DFT results

- an O vacancy near the interface of SiO2 on Si3N4, 1.4 Å into the amorphous SiO2 from interface 2, at a site bonded to 2 Si: HISS (remark: one site in one model; a metastable level in HSE06; the same calculation in HSE06 missed its lab check) Et − Ev (+2/+1), a-Si3N4 1.10 eV